Simulation summary

According to optB88-vdW//rev-vdW-DF2, adsorbed Si3H8 → adsorbed SiH3SiHSiH3 + adsorbed H on Ni/Si-terminated NiSi(111) bearing 1.3 iPr-amd ligands per nm² (1.54 nm² cell, iPr-amd: N,N'-diisopropylacetamidinate) (remark: the same calculation in rev-vdW-DF2 missed its lab check on clean surfaces' barriers; a lower path, on which other bonds change too, may exist) has an E_TS relative to the gas-phase reactant of -0.12 eV.

At the RPBE//rev-vdW-DF2 level, bond cleavage in HCOOH* to yield COOH* and H* on Ru(10-15) with an acetylacetonate adlayer of 1.8 ligands nm⁻² (1.69 nm² cell, acac: acetylacetonate) (remark: any barrier to entering the layer is left out; the saddle is mainly another motion than the bond's breaking) shows an E_TS relative to the gas-phase reactant of -0.21 eV.